First-principles data

Sc3ZnC (space group Imma) was studied in r2SCAN meta-GGA, where its phonon-limited resistivity at 300 K along the best direction in r2SCAN, with any correction for spin-orbit coupling equals 139.00 μΩ cm.
ScZrAs2 (space group R-3m) (spin-orbit: if heavy) was studied in r2SCAN meta-GGA, where its phonon-limited resistivity at 300 K along the best direction in r2SCAN, with any correction for spin-orbit coupling equals 23.78 μΩ cm, its ratio of the highest to the lowest resistivity by direction in r2SCAN, with any correction for spin-orbit coupling equals 1.10, its phonon-limited resistivity at 77 K by Ziman's formula in r2SCAN, with any correction for spin-orbit coupling equals 3.52 μΩ cm, its rise of the phonon-limited resistivity with temperature at 300 K equals 0.367 % per K, its Drude lifetime of the electrons at 300 K in r2SCAN, with any correction for spin-orbit coupling equals 8.2 fs and its plasma energy in r2SCAN, with any correction for spin-orbit coupling equals 4.92 eV.
MgSc2S3 (space group C2/m) (spin-orbit: if heavy) was studied in r2SCAN meta-GGA, where its phonon-limited resistivity at 300 K along the best direction in r2SCAN, with any correction for spin-orbit coupling equals 44.18 μΩ cm, its ratio of the highest to the lowest resistivity by direction in r2SCAN, with any correction for spin-orbit coupling equals 1.45, its phonon-limited resistivity at 77 K by Ziman's formula in r2SCAN, with any correction for spin-orbit coupling equals 7.88 μΩ cm, its rise of the phonon-limited resistivity with temperature at 300 K equals 0.364 % per K, its Drude lifetime of the electrons at 300 K in r2SCAN, with any correction for spin-orbit coupling equals 6.2 fs and its plasma energy in r2SCAN, with any correction for spin-orbit coupling equals 3.98 eV.
C54-titanium disilicide was studied in r2SCAN meta-GGA, where its phonon-limited resistivity at 300 K along the best direction in r2SCAN, with any correction for spin-orbit coupling equals 10.33 μΩ cm.
MgZr3 (space group Pm-3n) was studied in r2SCAN meta-GGA, where its phonon-limited resistivity at 300 K along the best direction in r2SCAN, with any correction for spin-orbit coupling equals 80.22 μΩ cm.
ScZrN (space group P-6m2) was studied in r2SCAN meta-GGA, where its phonon-limited resistivity at 300 K along the best direction in r2SCAN, with any correction for spin-orbit coupling equals 36.27 μΩ cm.
Sc4TiN4 (space group I4/m) was studied in r2SCAN meta-GGA, where its phonon-limited resistivity at 300 K along the best direction in r2SCAN, with any correction for spin-orbit coupling equals 26.16 μΩ cm.
YRhGa3Ge (space group I4mm) was studied in r2SCAN meta-GGA, where its phonon-limited resistivity at 300 K along the best direction in r2SCAN, with any correction for spin-orbit coupling equals 25.66 μΩ cm.
Within r2SCAN meta-GGA, Zr2Ni3 (space group Cmcm) (spin-orbit: if heavy) is found to have a phonon-limited resistivity at 300 K along the best direction in r2SCAN, with any correction for spin-orbit coupling of 42.36 μΩ cm, a ratio of the highest to the lowest resistivity by direction in r2SCAN, with any correction for spin-orbit coupling of 1.56, a phonon-limited resistivity at 77 K by Ziman's formula in r2SCAN, with any correction for spin-orbit coupling of 8.85 μΩ cm, a rise of the phonon-limited resistivity with temperature at 300 K of 0.354 % per K, a Drude lifetime of the electrons at 300 K in r2SCAN, with any correction for spin-orbit coupling of 10.1 fs and a plasma energy in r2SCAN, with any correction for spin-orbit coupling of 3.11 eV.
Zr3O (space group R-3c) (spin-orbit: if heavy) was studied in r2SCAN meta-GGA, where its phonon-limited resistivity at 300 K along the best direction in r2SCAN, with any correction for spin-orbit coupling equals 35.84 μΩ cm, its ratio of the highest to the lowest resistivity by direction in r2SCAN, with any correction for spin-orbit coupling equals 2.30, its phonon-limited resistivity at 77 K by Ziman's formula in r2SCAN, with any correction for spin-orbit coupling equals 8.18 μΩ cm, its rise of the phonon-limited resistivity with temperature at 300 K in r2SCAN, with any correction for spin-orbit coupling equals 0.373 % per K, its Drude lifetime of the electrons at 300 K equals 18.73 fs and its plasma energy in r2SCAN equals 2.13 eV.
VCoB3 (space group Cmcm) was studied in r2SCAN meta-GGA, where its phonon-limited resistivity at 300 K along the best direction in r2SCAN, with any correction for spin-orbit coupling equals 12.82 μΩ cm.
Within r2SCAN meta-GGA, NaNi4P2 (space group P42/mnm) is found to have a phonon-limited resistivity at 300 K along the best direction in r2SCAN, with any correction for spin-orbit coupling of 17.09 μΩ cm.
Within r2SCAN meta-GGA, Nb4CoSi (space group P4/mcc) is found to have a phonon-limited resistivity at 300 K along the best direction in r2SCAN, with any correction for spin-orbit coupling of 80.01 μΩ cm.
Within r2SCAN meta-GGA, BaPdGe2 (space group Pmmn) is found to have a phonon-limited resistivity at 300 K along the best direction in r2SCAN, with any correction for spin-orbit coupling of 19.56 μΩ cm.
Within r2SCAN meta-GGA, CoAl6Si2 (space group P-62m) is found to have a phonon-limited resistivity at 300 K along the best direction in r2SCAN, with any correction for spin-orbit coupling of 6.79 μΩ cm.
B2 RhZn was studied in r2SCAN meta-GGA, where its phonon-limited resistivity at 300 K along the best direction in r2SCAN, with any correction for spin-orbit coupling equals 4.70 μΩ cm.